Simulation summary

compound & symmetry & theory & result \\
\hline
Ba2MnSbSe5 & Cmc21 & r2SCAN+rVV10 & calculated energy gap 0.00 eV \\
Ca$_{3}$Cr$_{2}$O$_{7}$ & I4/mmm, tetragonal & r2SCAN+U & first-neighbor distance r(Cr–O) 1.86 Å; first-neighbor distance r(Ca–O) 2.28 Å \\
Am$_{2}$O$_{2}$Br & C2/m, monoclinic & HSE06 & calculated smallest direct gap 0.48 eV \\
Mn$_{3}$Fe$_{13}$ & Amm2, orthorhombic & r2SCAN & formation energy per atom 0.08 eV atom⁻¹ \\